DFT results

- single Ir atom on free-standing graphene with a divacancy whose rim is decorated with one H on each of its 4 atoms: RPBE on r²SCAN+rVV10 geometries (remark: the same calculation in r2SCAN+rVV10 missed its lab check; a lower state that displaces an atom of the sheet isn't counted) binding energy (at its deepest site, against the free atom, positive if bound) 3.18 eV, energy relative to an adatom on the pristine sheet (at its deepest site) -2.53 eV